Calculated properties

Crystal  Case  Functional  Remark  Charged-state formation energy (q = 0) [eV]  Charged-state formation energy (q = -2) [eV]
interstitial O in amorphous InGaZnO4 of low density (5.53 g/cm³)  at a site where it rests at charge 0 as a peroxide ion, with O bonded to Ga at 1.91 Å, Zn at 2.02 Å, and O bonded to Zn at 1.90 Å, In at 2.20 Å, Fermi level at the conduction band minimum, against ½O2  HSE06 (relaxed in HSE06)  a learned potential made the glass; not checked against measurements, and a related check on crystals missed; one site in one model  1.12  -1.39